DFT results

BaAu3Si in C2/m, monoclinic, point defect Si(Au)[0] (8-fold site), 30-atom cell, from the pure elements
functional: HSE06
remark: doubtful: it includes the strain energy of another functional's geometry
defect formation enthalpy ΔHf: 1.21 eV

Ni6BSi2 in P31m, trigonal, point defect B(Si)[0], 27-atom cell, from the pure elements
functional: PBEsol
defect formation enthalpy ΔHf: 1.36 eV